DFT results

BEEF-vdW on rev-vdW-DF2 geometries gives an ordered monolayer of the thiol C8H18S (R-SH → RS* + ½ H2, R = octyl) on clean Rh(111) (1-molecule cell, 4.02 molecules/nm²) (remark: not checked against measurements) a grafting energy per molecule from the vapour onto the ungrafted surface (favourable when negative) of -2.02 eV and a work function of the bare surface of 5.35 eV.
LAK + defect scattering theory gives off-center Cl on the Al site in Al2Lu (No. 227) (remark: not checked against measurements) a specific residual resistivity (dilute limit) of 30.1 μΩ cm per at.%.
r²SCAN+rVV10 predicts that the reaction Hf(Me2amd)* + Cl* + H(Me2amd)(g) → Hf(Me2amd)2* + HCl(g) (Me2amd = N,N'-dimethylacetamidinate) at a top Hf atom (originally bonded to 4 O and 3 Cl) on m-HfO2(-111) chlorinated to 9.2 Cl per nm² (1.31 nm^2 surface supercell) (remark: not checked against measurements; includes the strain of a crowded layer; may include a rearrangement of the surface) has a ligand uptake energy (negative = exothermic) of 0.29 eV.
LAK on r²SCAN geometries gives an O atom (bonded to 1 In and 2 Ga; 3.28 Å from the defect) at interstitial H (charge -1; as H on metal; nearest metals Ga at 1.6 Å, Ga at 2.5 Å, In at 2.7 Å, Ga at 2.9 Å and Ga at 3.4 Å) in amorphous InGaZnO_x (In/Ga/Zn molar ratio 1/4/1) (remark: such values missed their lab check; a learned potential made the glass; usually not the lowest form at this charge) a ¹⁷O quadrupolar coupling constant C_Q of 4.84 MHz.
r²SCAN+rVV10 gives one Ne atom on free-standing graphene with a divacancy whose 4 rim atoms are replaced by O (transition-state structure for through-plane transport) a maximum atomic displacement in the sheet of 0.61 Å, a membrane deformation energy of 1.01 eV and a total magnetic moment μ_tot (spin contribution) of 0.00 μ_B.
LDA on PBEsol geometries gives Cl randomly substituted for N in hafnium mononitride (No. 225) (concentration 6% on the nitrogen sublattice, 2.9 per 100 sites overall) a Fermi-level DOS per atom of 0.32 states/(eV atom).
DD-r²SCAN predicts that the Al_Zn–V_O pair in IGZO (No. 10) (with an ordered cation distribution, O site with local environment 3 In + 1 Zn, mean neighbour distance 2.12 Å, net spin moment 1 μB when the charge is +2 and 0 μB when it is +1, in a metastable geometry when it is +1) (remark: one charge is never the lowest (negative U); the pair isn't bound at some charges; such values missed their lab check) has an emission FWHM at 0 K for hole capture in charge state +1 of 0.45 eV.
rev-vdW-DF2 gives Si(nPr)Cl3 adsorbed on bare Ru(0001) (non-dissociative adsorption, θ = 0.99 nm⁻²) (remark: the same calculation in r2SCAN+rVV10 missed its lab check; at best metastable, as a reacted form is lower in r2SCAN+rVV10) an adsorption energy (negative if bound) of -0.87 eV.
transition-state theory on rev-vdW-DF2//r²SCAN+rVV10 predicts that Si3H8 adsorbed on amorphous SiO2 surface with an OH density of 4.1 nm⁻² (1.45 nm² surface unit cell, gas-phase pressure of 10 Pa) (remark: not checked against measurements; one patch of a glass that a learned potential made; the slab has a lower form) has a log₁₀ of the equilibrium fractional surface coverage of the undissociated molecule at 250 °C, reactions excluded of -7.8.
HISS gives the N-for-O substitution in amorphous In-Zn oxide with 1 In to every 1 Zn (first shell of the O site before the defect is introduced: Zn at 1.93 Å, In at 2.11, 2.13 and 2.62 Å) (remark: a learned potential made the glass; not checked against measurements, and a related check on crystals missed; one site in one model) a (1+/1−) transition level below the conduction band of 1.08 eV and a (1+/1−) transition level above the valence band of 1.67 eV.
scalar-relativistic r²SCAN gives an isolated pair of neutral In and Ir atoms (lowest electronic state found, spin-unrestricted) (remark: spin-contaminated, so the true ground state's may differ) a net number of unpaired electrons at 0.45 Å of 0.00 and a net number of unpaired electrons at 0.5 Å of 2.
scalar-relativistic r²SCAN gives an isolated pair of neutral Fe and Te atoms (lowest electronic state found) a highest occupied molecular orbital energy at a separation of 2.2 Å of -5.01 eV.
PBEsol gives wurtzite-type Ga0.75Sc0.25N with yttrium substituted on 2.08% of the cation sites (σ = 0, Ga35Sc12YN48 SQS (one configuration), homogeneous P reversal, wurtzite → h-BN-like → inverted wurtzite) (remark: the same calculation in r2SCAN+rVV10 missed its lab check; real films switch at far lower fields) an intrinsic coercive field from max. dE/dP along the path, forward switching of 22.8 MV/cm and an intrinsic switching field from the maximum slope of the energy path, backward of 22.8 MV/cm.
transition-state theory on ωB97M-V//r²SCAN+rVV10 gives the reaction GeH4(g) + Cl* → H* + GeH3Cl(g) (exchange with a surface group; the two bonds swap partners) at a surface Si atom on Si(001)-(2×1):Cl with a single C atom directly beneath the reaction site (periodic surface cell, 2.36 nm²) (remark: not checked against measurements) a log10 of the reaction rate per free site in s⁻¹ from the gas at 1 Torr and 400 °C of -8.7, a log10 of the reaction rate per free site in s⁻¹ from the gas at 1 Torr and 600 °C of -6.0, a log10 of the reaction rate per free site in s⁻¹ from the gas at 1 Torr and 800 °C of -4.3 and a log10 of the reaction rate per free site in s⁻¹ from the gas at 1 Torr and 1000 °C of -3.1.
CCSD(T)//ωB97X-D3(BJ) predicts that the bimolecular gas-phase exchange Zn(C2H5)2 + AlI3 → Zn(C2H5)I + Al(C2H5)I2 (remark: not checked against measurements) has an enthalpy of reaction at 298 K of -44.7 kJ/mol.
r²SCAN predicts that an O atom (bonded to 1 In, 1 Ga and 2 Zn; 3.54 Å from the defect) at an O vacancy holding one H (charge +1; as H on metal; the missing O was bonded to 2 In and 2 Zn; nearest metals Zn at 1.9 Å, In at 2.1 Å, In at 2.5 Å, Zn at 3.0 Å and Ga at 3.4 Å) in amorphous InGaZnO_x (In/Ga/Zn molar ratio 1/1/2) (remark: not checked against measurements; a learned potential made the glass; without the cell's charged background, about 0.2 eV higher per unit of positive charge; with the core hole its sign may differ) has an initial-state ΔBE(O 1s) vs. the O mean in the defect-free film of 0.36 eV and an initial-state contribution to the O 1s binding energy shift, referenced to the same atom with no defect present of 0.14 eV.
RPBE-D3//r²SCAN+rVV10 gives SiH4 adsorbed on Ge(100)-(2×1) with one SH and one H per dimer, all SH on the same side of the row (non-dissociative adsorption, θ = 0.78 nm⁻²) (remark: not checked against measurements) an adsorption energy (negative if bound) of -0.17 eV.
ωB97M-V//ωB97X-D3(BJ) gives the Si(OH)(OSiH3)3···CH3OH product complex formed from H2O and Si(OCH3)(OSiH3)3 in the gas phase (singlet; second reactant: a molecular model of a methoxy group; surface modeled: silica) (remark: not checked against measurements) a H − H(separated reactants) at 298 K of -24.6 kJ/mol.
a collision-limit estimate on PBE0-D3(BJ) gives the gas-phase reaction HfCl2(NH2)2 → HfCl2(NH2) + NH2 (remark: not checked against measurements) an upper limit of log10 k∞ (k∞ in s⁻¹) at 200 °C of -29.6, an upper limit of log10 k∞ (k∞ in s⁻¹) at 300 °C of -21.4 and an upper limit of log10 k∞ (k∞ in s⁻¹) at 400 °C of -15.6.
ωB97M-V/SMD//B3LYP-D4 with 12 explicit outer waters predicts that aqueous [TiF3(OH)2]⁻ (trigonal bipyramidal, singlet) has a total outer-water charge (IAO) of -0.13 e.
ωB97M-V/SMD//B3LYP-D4 with 12 explicit outer waters plus a DLPNO-CCSD(T) correction found without them gives the aqueous conversion of [Ti(OH)4(H2O)2] and C2H6O2 into [Ti(C2H5O2)(OH)3] with elimination of 3 H2O (ligand, in any protonation state: ethylene glycol) (remark: not checked against measurements, and ωB97M-V/SMD's mean absolute error on binding constants is 1.8 log units) a log10(K_eq) at T = 25 °C of 3.9.
ωB97M-V//ωB97X-D3(BJ) gives the gas-phase dissociation AsCl2⁺ → AsCl + Cl⁺ (remark: not checked against measurements) a dissociation energy D_0 of 7.55 eV.
HSE06 predicts that m-Hf0.5Zr0.5O2 (space group P21/c) with substitutional Y at 6.25% and Gd at 6.25% of cation sites plus charge-compensating vacancies at 3.12% of O sites (zero external stress, random alloy modelled by one Hf14Zr14Y2Gd2O62 SQS) (remark: not checked against measurements) has a minimum pseudocubic lattice parameter of 5.184 Å, a b_pc (a_pc ≤ b_pc ≤ c_pc) of 5.215 Å and a pseudocubic long-axis length of 5.339 Å.
r²SCAN+rVV10 on rescaled PBEsol geometries predicts that the solute element Cd at the (100)-oriented free surface of nickel (No. 225) (stepped (9 -1 1) surface without reconstruction, 11.0 Å terraces, steps parallel to [011], one step-edge Ni replaced by Cd every 7.3 Å along the step) has a local magnetic moment on Cd of 0.0 μ_B.